r²SCAN+rVV10 run on tetragonal Hf₂Te (space group P4/nmm) finished: exfoliation energy normalised by in-plane area = 29.4 meV/Å^2, exfoliation energy without dispersion correction = 7.7 meV/Å^2
hybrid DFT (HSE06) run on cubic Mg₁₅CdO₁₆ (space group Im3̄m) finished: calculated energy gap = 5.68 eV
DFT (r2SCAN) run on trigonal CsLuHf₂O₆ (space group P3̄1m) finished: ρ_calc = 6.34 g cm⁻³, energy relative to the most stable decomposition products = 84 meV per atom, cohesive energy = 6.89 eV/atom
DFT (r2SCAN) run on monoclinic Sr₁₂GdBi₁₁Cu₁₂S₃₆(111) (space group Pm) (remark: perhaps lowered by a distortion) finished: surface energy per unit area = 0.50 J/m2
the study of adsorption in HSE06+D4 (starting from r²SCAN's structures) run on tetragonal Zr₄PdCuGe₄P₂S₂(001) (space group P4̄m2) finished: adsorption energy of hydrogen from HSE06 with the D4 dispersion correction = 0.91 eV, E_ads of CO (HSE06+D4) = -0.59 eV, difference in adsorption energies (H minus CO) at the HSE06-D4 level = 1.50 eV
r²SCAN+rVV10 run on triclinic CsRbPdGe₂ (space group P1̄) finished: total magnetic moment per atom = 0.00 μ_B/atom
r²SCAN+rVV10 run on triclinic CsSn₁₅Te₁₅F (space group P1) finished: cell volume per atom = 32.5 Å3/atom
DFT (r2SCAN) run on tetragonal Cu₂BeSiTe₄(112) (space group I4̄2m) (remark: may be polar) finished: surface energy per unit area = 0.45 J/m2
RPBE run on cubic LiCoGa₂(111) (space group Fm3̄m), slab: large finished: hydrogen adsorption energy calculated with the RPBE functional = -0.32 eV, RPBE adsorption energy of CH₃ = 0.80 eV, difference in adsorption energy (H minus CH₃) calculated with the RPBE functional = -1.12 eV
NEVPT2 run on monoclinic Ba₈Ga₄HfTiTe₂O₂₄ (space group C2/m) finished: energy of the ⁴T2 crystal-field band of trivalent chromium = 1.49 eV, Cr³⁺ ⁴T1(F) band energy = 2.37 eV
DFT (r2SCAN) run on triclinic La₄Bi₂O₉(11̄1) (space group P1) finished: surface energy per unit area = 0.53 J/m2
r²SCAN+rVV10 run on CsRb2VSe3S (space group Pnma) finished: cell volume per atom = 33.2 Å3/atom
DFT (r2SCAN) run on orthorhombic Y₂Mn₃Al₉(010) (space group Cmcm) finished: surface energy per unit area = 1.60 J/m2
DFT (r2SCAN) run on tetragonal CaB₃N(101) (space group P4/mbm) finished: surface energy per unit area = 1.21 J/m2
r²SCAN+rVV10 run on Ca2AgGaTe4 (space group I-42m) finished: E_form = -0.89 eV/atom
DFT (r2SCAN) run on ilmenite-type LiTaO3 (space group R-3) finished: E_form = -2.90 eV/atom [experiment: LiTaO3 (hexagonal, R3c): formation enthalpy -1419.2 kJ/mol, or -2.9418 eV/atom (298 K)]